Calculations on a 2D sheet of NiGa2S4 (nickel gallium sulfide) (P-3m1) (1L) with MACE-MPA-0+D3(BJ) (machine-learned potential) (remark: not the ground state) yield a cleavage energy Ecl of 0.32 J m-2.
With GGA-PBE, we obtain for a neutral Al-on-Sb antisite (next to 3 Al and 1 Ga) in Ga2Al3As3Sb2 (P1) (30-atom cell) a mean outward displacement of first-shell atoms from the defect site of -0.089 angstrom and a max. displacement of host atoms of 0.159 angstrom.